Calculated properties

* non-crystalline S₀.₅₈As₀.₃₇Ag₀.₀₅: r²SCAN+rVV10 (remark: a learned potential made the glass) harmonic heat capacity at 500 K 0.465 J/(g K), harmonic heat capacity at 600 K 0.470 J/(g K)
* amorphous Si56Zr24Al20 oxynitride with 50% N: r²SCAN+rVV10 (remark: a learned potential made the glass; this method failed its lab check; its conductivities tend to be low) harmonic (Allen-Feldman) thermal conductivity at 600 K 1.25 W/(m·K)